LaPt [Cmcm], (110) top surface, current in that plane and perpendicular to [001], single crystal with fully diffuse surfaces / r2SCAN + a Boltzmann size-effect model (remark: not checked against measurements; its bulk resistivity comes from a calculation that missed its lab check) / film resistivity ρ at t = 5 nm, T = 295 K: 37.6 micro-ohm cm / film resistivity ρ at t = 10 nm, T = 295 K: 30.9 micro-ohm cm / film resistivity ρ at t = 20 nm, T = 295 K: 27.5 micro-ohm cm
V_Te point defect in a suspended GaTe monolayer / r2SCAN+rVV10 + SOC (remark: such values missed their lab check) / (2+/+) defect level above the top of the valence band: -0.40 eV / (2+/+) defect level below the bottom of the conduction band: 2.12 eV / ε(+2/+1) − E_vac: -5.81 eV / (+/0) defect level above the top of the valence band: -0.14 eV / (+/0) defect level below the bottom of the conduction band: 1.85 eV / ε(+1/0) − E_vac: -5.55 eV
Cl–H bond cleavage (HCl* → Cl* + H*) on Si-terminated C49-TiSi2(021) in the a < c < b axis setting / optB88-vdW//rev-vdW-DF2 (remark: the same calculation in rev-vdW-DF2 missed its lab check) / activation energy from the adsorbed reactant: 0.07 eV / apparent activation barrier, referenced to the gas-phase reactant: -0.21 eV
a-InGaZnO4 functionalized with OH at 6.9 groups/nm², Mo atom (bonded to 2 O and 2 Cl, and to 2 O of the surface) of intact adsorbed MoO2Cl2, coverage 0.86 per nm² / PBEsol ΔSCF on r2SCAN+rVV10 geometries (remark: its lab check passed, but had no case like this; one small patch, and a learned potential made the glass; the surface is metastable, as it has a lower form; partly dissociated, with a bond stretched by over 18%; its calibration, in a metal, may not carry over; at best metastable, as a reacted form is lower; a bond of the surface opens; less sure, as electrons probably drifted into a level that the hole pulls down; functionals disagree widely; less sure for a transition metal in a compound) / Mo 3d5/2 core-level binding energy (CLBE, from the surface's pre-adsorption vacuum level, aligned to one measured peak): 236.58 eV
Zn in place of one Nb atom 1.2 Å below the Si-terminated NbSi2(10-12) surface / BEEF-vdW on rescaled rev-vdW-DF2 geometries (remark: the same calculation in rev-vdW-DF2 missed its lab check on pure metals) / substitutional formation energy E_form (Zn supplied by solid zinc, Nb removed to solid niobium): 1.78 eV / energy change on moving the impurity to this site from an equivalent site 4.1 Å below the surface: -1.91 eV
amorphous oxide with a metal composition of In:Ga:Zn = 2:1:1, Zn atom (bonded to 4 O at 1.88 to 1.98 Å), defect-free, quenched sample 7 / HSE06 on r2SCAN geometries (remark: such values missed their lab check; a learned potential made the glass) / C_Q (e²qQ/h) of ⁶⁷Zn: 13.4 MHz
bare Mo(110) substrate, ordered monolayer of the phosphonic acid C18H39O3P (R-PO(OH)2 → RPO3H* + ½ H2, R = octadecyl), 4.77 molecules per nm², 1 per cell / rev-vdW-DF2 (remark: this kind of calculation missed its lab check; such tilts were far too large) / tail tilt angle θ from the surface normal: 33 degrees
bond scission step NHN* → NH* + N* on the Mo/N-terminated (001) facet of β-Mo2N / rev-vdW-DF2 (remark: not checked against measurements) / reaction energy with each species adsorbed separately: -1.35 eV